{"compound": "W", "space_group": "Pm-3n", "system": "A15 structure, in tension along [110], other stresses relaxed", "method": "DFT-r2SCAN", "remark": "past the first instability in r2SCAN", "strain energy (at 17.5% tensile strain) [meV/atom]": 355.9, "strain energy (at 20% tensile strain) [meV/atom]": 437.6, "strain energy (at 22.5% tensile strain) [meV/atom]": 518.6, "strain energy (at 25% tensile strain) [meV/atom]": 597.3}
{"compound": "beryllium telluride", "space_group": "F-43m, No. 216", "system": "under uniaxial tension along [100], all other stress components relaxed", "method": "DFT-r2SCAN", "remark": "past the first instability in r2SCAN", "strain energy (at 30% tensile strain) [meV/atom]": 474.5, "strain energy (at 32.5% tensile strain) [meV/atom]": 547.8, "strain energy (at 35% tensile strain) [meV/atom]": 624.2, "strain energy (at 37.5% tensile strain) [meV/atom]": 703.4, "strain energy (at 40% tensile strain) [meV/atom]": 784.7, "strain energy (at 42.5% tensile strain) [meV/atom]": 867.8}
{"compound": "VAl3", "space_group": "I4/mmm", "system": "D022 structure, in shear on (010) along [100], other stresses relaxed", "method": "DFT-r2SCAN", "strain energy (at 1.4% shear strain) [meV/atom]": 1.3, "strain energy (at 3.5% shear strain) [meV/atom]": 8.2, "strain energy (at 7% shear strain) [meV/atom]": 32.4, "strain energy (at 10.5% shear strain) [meV/atom]": 71.6, "strain energy (at 14% shear strain) [meV/atom]": 124.2, "strain energy (at 17.5% shear strain) [meV/atom]": 188.2}
{"compound": "rhodium aluminide", "space_group": "Pm-3m, No. 221", "system": "(110)[1-11] shear loading, all other σij = 0", "method": "DFT-r2SCAN", "strain energy (at 1.4% shear strain) [meV/atom]": 1.0, "strain energy (at 3.5% shear strain) [meV/atom]": 5.6, "strain energy (at 7% shear strain) [meV/atom]": 19.2, "strain energy (at 10.5% shear strain) [meV/atom]": 38.0, "strain energy (at 14% shear strain) [meV/atom]": 63.0, "strain energy (at 17.5% shear strain) [meV/atom]": 93.2}
{"compound": "ZrN", "space_group": "Fm-3m", "system": "in uniaxial strain normal to (110), lateral lattice held", "method": "DFT-r2SCAN", "remark": "past the first instability in r2SCAN", "strain energy (at 36% tensile strain) [meV/atom]": 1026.7}
{"compound": "gallium(III) arsenide", "space_group": "F-43m, No. 216", "system": "ordered alloy formed by replacing 1 out of every 8 As atoms with Te, neutral Ga₈As₇Te supercell, space group F-43m, uniaxial tension along [111], all other stress components relaxed", "method": "DFT-r2SCAN", "strain energy (at 15% tensile strain) [meV/atom]": 126.9, "strain energy (at 16.2% tensile strain) [meV/atom]": 145.1, "strain energy (at 17.5% tensile strain) [meV/atom]": 162.8}
{"compound": "BTO", "space_group": "P4mm, No. 99", "system": "tetragonal perovskite structure, shear on the (010) plane in the [101] direction, all other stress components relaxed", "method": "DFT-r2SCAN", "remark": "in r2SCAN the structure is unstable, or nearly so, even before it's strained; the structure may change to another form before the highest stress", "strain energy (at 1.92% shear strain) [meV/atom]": -1.2, "strain energy (at 2.4% shear strain) [meV/atom]": -0.4, "strain energy (at 3.5% shear strain) [meV/atom]": 1.8, "strain energy (at 7% shear strain) [meV/atom]": 15.4, "strain energy (at 10.5% shear strain) [meV/atom]": 36.9, "strain energy (at 14% shear strain) [meV/atom]": 63.6}
{"compound": "SiO2", "space_group": "P41212", "system": "α-cristobalite structure, in tension along [110], other stresses relaxed", "method": "DFT-r2SCAN", "remark": "the structure may change to another form before the highest stress; past the first instability in r2SCAN", "strain energy (at 22.5% tensile strain) [meV/atom]": 164.5, "strain energy (at 25% tensile strain) [meV/atom]": 212.8, "strain energy (at 27.5% tensile strain) [meV/atom]": 268.9, "strain energy (at 30% tensile strain) [meV/atom]": 332.8, "strain energy (at 32.5% tensile strain) [meV/atom]": 404.7, "strain energy (at 35% tensile strain) [meV/atom]": 484.5}
{"compound": "lithium fluoride", "space_group": "Fm-3m, No. 225", "system": "under uniaxial tension along [110], all other stress components relaxed", "method": "DFT-r2SCAN", "strain energy (at 1% tensile strain) [meV/atom]": 0.3, "strain energy (at 2.5% tensile strain) [meV/atom]": 2.0, "strain energy (at 5% tensile strain) [meV/atom]": 7.7, "strain energy (at 7.5% tensile strain) [meV/atom]": 16.5, "strain energy (at 10% tensile strain) [meV/atom]": 27.7, "strain energy (at 12.5% tensile strain) [meV/atom]": 40.7}
{"compound": "Mo", "space_group": "Im-3m", "system": "ordered alloy with Mg on 1 of 16 Mo sites, neutral Mo15Mg cell of symmetry Pm-3m, in tension along [100], other stresses relaxed", "method": "DFT-r2SCAN", "strain energy (at 1% tensile strain) [meV/atom]": 1.7, "strain energy (at 2.5% tensile strain) [meV/atom]": 10.3, "strain energy (at 5% tensile strain) [meV/atom]": 38.6, "strain energy (at 7.5% tensile strain) [meV/atom]": 81.0, "strain energy (at 10% tensile strain) [meV/atom]": 133.8, "strain energy (at 12.5% tensile strain) [meV/atom]": 193.1}
{"compound": "zinc telluride", "space_group": "F-43m, No. 216", "system": "under uniaxial tension along [111], all other stress components relaxed", "method": "DFT-r2SCAN", "strain energy (at 13.5% tensile strain) [meV/atom]": 111.4, "strain energy (at 15% tensile strain) [meV/atom]": 131.3, "strain energy (at 17.5% tensile strain) [meV/atom]": 161.3}
{"compound": "nickel monoaluminide", "space_group": "Pm-3m, No. 221", "system": "under uniaxial tension along [210], all other stress components relaxed", "method": "DFT-r2SCAN", "strain energy (at 1% tensile strain) [meV/atom]": 0.6, "strain energy (at 2.5% tensile strain) [meV/atom]": 3.4, "strain energy (at 5% tensile strain) [meV/atom]": 12.4, "strain energy (at 7.5% tensile strain) [meV/atom]": 25.7, "strain energy (at 10% tensile strain) [meV/atom]": 41.9, "strain energy (at 12.5% tensile strain) [meV/atom]": 60.3}
{"compound": "silicon carbide", "space_group": "F-43m, No. 216", "system": "under uniaxial compression along [100], all other stress components relaxed", "method": "DFT-r2SCAN", "strain energy (at 24% compressive strain) [meV/atom]": 526.1, "strain energy (at 26% compressive strain) [meV/atom]": 609.4, "strain energy (at 28% compressive strain) [meV/atom]": 697.4, "strain energy (at 30% compressive strain) [meV/atom]": 790.1}
{"compound": "NbN", "space_group": "Fm-3m", "system": "in biaxial tension in (100), equal strains in the plane, free along its normal", "method": "DFT-r2SCAN", "remark": "in r2SCAN the structure is unstable, or nearly so, even before it's strained", "strain energy (at 0.8% biaxial strain) [meV/atom]": 3.2, "strain energy (at 2% biaxial strain) [meV/atom]": 19.0, "strain energy (at 4% biaxial strain) [meV/atom]": 69.2, "strain energy (at 6% biaxial strain) [meV/atom]": 143.9, "strain energy (at 8% biaxial strain) [meV/atom]": 235.3, "strain energy (at 10% biaxial strain) [meV/atom]": 339.0}
{"compound": "WS2", "space_group": "P63/mmc", "system": "2H polytype, in tension along [10-10], other stresses relaxed", "method": "r2SCAN+rVV10", "strain energy (at 15% tensile strain) [meV/atom]": 224.6, "strain energy (at 17.5% tensile strain) [meV/atom]": 290.5, "strain energy (at 20% tensile strain) [meV/atom]": 360.8, "strain energy (at 22.5% tensile strain) [meV/atom]": 434.1, "strain energy (at 25% tensile strain) [meV/atom]": 509.2, "strain energy (at 27.5% tensile strain) [meV/atom]": 584.5}
{"compound": "zinc(II) oxide", "space_group": "P6₃mc, No. 186", "system": "WZ, [0001] compression, other σij = 0", "method": "DFT-r2SCAN", "strain energy (at 0.8% compressive strain) [meV/atom]": 0.3, "strain energy (at 2% compressive strain) [meV/atom]": 2.1, "strain energy (at 4% compressive strain) [meV/atom]": 8.0, "strain energy (at 6% compressive strain) [meV/atom]": 16.9, "strain energy (at 8% compressive strain) [meV/atom]": 27.9, "strain energy (at 8.8% compressive strain) [meV/atom]": 32.6}
{"compound": "gallium antimonide", "space_group": "F-43m, No. 216", "system": "under hydrostatic tension", "method": "DFT-r2SCAN", "strain energy (at 0.8% mean linear strain) [meV/atom]": 2.7, "strain energy (at 2% mean linear strain) [meV/atom]": 15.9, "strain energy (at 4% mean linear strain) [meV/atom]": 59.3, "strain energy (at 6% mean linear strain) [meV/atom]": 124.3, "strain energy (at 8% mean linear strain) [meV/atom]": 206.1, "strain energy (at 10% mean linear strain) [meV/atom]": 300.4}
{"compound": "cobalt", "space_group": "P6₃/mmc, No. 194", "system": "(10-10)[-12-10] shear loading, all other σij = 0", "method": "DFT-PBEsol", "strain energy (at 1.4% shear strain) [meV/atom]": 0.7, "strain energy (at 3.5% shear strain) [meV/atom]": 4.4, "strain energy (at 7% shear strain) [meV/atom]": 16.8, "strain energy (at 10.5% shear strain) [meV/atom]": 35.3, "strain energy (at 12.2% shear strain) [meV/atom]": 45.8, "strain energy (at 14% shear strain) [meV/atom]": 56.4}
{"compound": "cadmium sulphide", "space_group": "P6₃mc, No. 186", "system": "wurtzite-type, sheared along [2-1-10] on (0001) with the remaining stresses relaxed to zero", "method": "DFT-r2SCAN", "strain energy (at 1.4% shear strain) [meV/atom]": 0.2, "strain energy (at 3.5% shear strain) [meV/atom]": 1.4, "strain energy (at 7% shear strain) [meV/atom]": 5.7, "strain energy (at 10.5% shear strain) [meV/atom]": 12.7, "strain energy (at 14% shear strain) [meV/atom]": 22.2, "strain energy (at 17.5% shear strain) [meV/atom]": 33.9}
{"compound": "cobalt aluminide", "space_group": "Pm-3m, No. 221", "system": "(123)[11-1] shear loading, all other σij = 0", "method": "DFT-r2SCAN", "remark": "run without spin, though a magnetic state lies lower at the highest stress", "strain energy (at 21% shear strain) [meV/atom]": 173.0, "strain energy (at 24.5% shear strain) [meV/atom]": 221.7, "strain energy (at 26.2% shear strain) [meV/atom]": 245.9, "strain energy (at 28% shear strain) [meV/atom]": 269.2}
{"compound": "aluminum antimonide", "space_group": "F-43m, No. 216", "system": "(111)[-1-12] shear loading, all other σij = 0", "method": "DFT-r2SCAN", "strain energy (at 1.4% shear strain) [meV/atom]": 0.5, "strain energy (at 3.5% shear strain) [meV/atom]": 3.1, "strain energy (at 7% shear strain) [meV/atom]": 12.8, "strain energy (at 10.5% shear strain) [meV/atom]": 29.7, "strain energy (at 14% shear strain) [meV/atom]": 53.9, "strain energy (at 17.5% shear strain) [meV/atom]": 86.0}
{"compound": "ZrO2", "space_group": "P21/c", "system": "baddeleyite structure, axes a < b < c, β = 99°, in tension along [010], other stresses relaxed", "method": "DFT-r2SCAN", "strain energy (at 1% tensile strain) [meV/atom]": 0.9, "strain energy (at 2.5% tensile strain) [meV/atom]": 5.6, "strain energy (at 5% tensile strain) [meV/atom]": 23.1, "strain energy (at 7.5% tensile strain) [meV/atom]": 52.0, "strain energy (at 8.8% tensile strain) [meV/atom]": 70.2, "strain energy (at 10% tensile strain) [meV/atom]": 90.3}
{"compound": "nickel trialuminide", "space_group": "Pnma, No. 62", "system": "cementite structure with lattice parameters c < a < b, uniaxial tensile stress in the [001] direction, transverse stresses relaxed", "method": "DFT-r2SCAN", "strain energy (at 13.8% tensile strain) [meV/atom]": 87.5, "strain energy (at 15% tensile strain) [meV/atom]": 99.6, "strain energy (at 16.2% tensile strain) [meV/atom]": 111.4, "strain energy (at 17.5% tensile strain) [meV/atom]": 122.9}
{"compound": "aluminum arsenide", "space_group": "F-43m, No. 216", "system": "under hydrostatic tension", "method": "DFT-r2SCAN", "strain energy (at 0.8% mean linear strain) [meV/atom]": 3.1, "strain energy (at 2% mean linear strain) [meV/atom]": 18.5, "strain energy (at 4% mean linear strain) [meV/atom]": 69.0, "strain energy (at 6% mean linear strain) [meV/atom]": 145.5, "strain energy (at 8% mean linear strain) [meV/atom]": 242.7, "strain energy (at 10% mean linear strain) [meV/atom]": 356.2}